Computed values

Crystal, Method, Result
SrZrO₃(101) (Pnma) deposited on ZrO₂(001) (P4₂/nmc), r2SCAN+rVV10, separation work 1.68 J/m2; shortest interatomic distance across the interface 1.99 angstrom; interface dipole -0.867 eV
Fm-3m CdF2(110) on Fd-3m Ca2Nb2O7(110), r2SCAN+rVV10, separation work 1.08 J/m2; shortest interatomic distance across the interface 2.07 angstrom; interface dipole -0.0252 eV
Fm-3m BaSe(100) on Pc Ag2ZnSiS4(010), r2SCAN+rVV10, separation work 0.578 J/m2; shortest interatomic distance across the interface 2.45 angstrom; interface dipole -1.34 eV
Fm-3m KCl(100) on P-3m1 La2O2S(01-11), r2SCAN+rVV10, separation work 0.280 J/m2; shortest interatomic distance across the interface 2.73 angstrom; interface dipole -0.510 eV
Mg₃Sb₂(0001) (P3̄m1) deposited on RbTmO₂(101̄4) (R3̄m), r2SCAN+rVV10, separation work 1.01 J/m2; shortest interatomic distance across the interface 1.96 angstrom; interface dipole 2.05 eV
ZrTe(112̄0) (P6̄m2) deposited on TaTe₂(201̄) (C2/m), r2SCAN+rVV10, separation work 1.17 J/m2; shortest interatomic distance across the interface 3.02 angstrom; contact potential difference Φ(ZrTe) − Φ(TaTe₂) -1.23 eV
"PbF₂(111) (Fm3̄m) deposited on HfS₃(001) (P2₁/m), fit 2", r2SCAN+rVV10, separation work 0.327 J/m2; shortest interatomic distance across the interface 3.20 angstrom; interface dipole 0.379 eV
"Fm-3m Na2S(111) on F-43m CdTe(111)B, fit 2", r2SCAN+rVV10, separation work 0.685 J/m2; shortest interatomic distance across the interface 2.64 angstrom; interface dipole -1.97 eV
Fm-3m MgO(100) on P42/mnm GeO2(100), r2SCAN+rVV10, separation work 0.840 J/m2; shortest interatomic distance across the interface 1.97 angstrom; interface dipole -3.08 eV
GaF₃(101̄4) (R3̄c) deposited on P₂O₅(100) (Pnma), r2SCAN+rVV10, separation work 0.625 J/m2; shortest interatomic distance across the interface 1.97 angstrom; interface dipole 1.35 eV
P-3m1 MgCl2(0001) on P63/mmc MoTe2(0001), r2SCAN+rVV10, separation work 0.254 J/m2; shortest interatomic distance across the interface 3.95 angstrom; interface dipole -0.119 eV
"WS₂(0001) (P6₃/mmc) deposited on Al₂O₃(0001) (R3̄c), fit 2", r2SCAN+rVV10, separation work 0.457 J/m2; shortest interatomic distance across the interface 2.67 angstrom; interface dipole -0.467 eV
Pm-3m SrTiO3(100) on P4/nmm BiOI(001), r2SCAN+rVV10, separation work 0.405 J/m2; shortest interatomic distance across the interface 3.15 angstrom; interface dipole 0.773 eV
KMgF₃(100) (Pm3̄m) deposited on BaZnOS(010) (Cmcm), r2SCAN+rVV10, separation work 0.469 J/m2; shortest interatomic distance across the interface 2.59 angstrom; interface dipole -0.191 eV
TiN(100) (Fm3̄m) deposited on CrB(010) (Cmcm), r2SCAN+rVV10, separation work 5.80 J/m2; shortest interatomic distance across the interface 1.98 angstrom; contact potential difference Φ(TiN) − Φ(CrB) -1.44 eV
"Co(110) (Fm3̄m) deposited on Cu(110) (Fm3̄m), fit 3", r2SCAN+rVV10, separation work 4.64 J/m2; shortest interatomic distance across the interface 2.47 angstrom; contact potential difference Φ(Co) − Φ(Cu) -0.0305 eV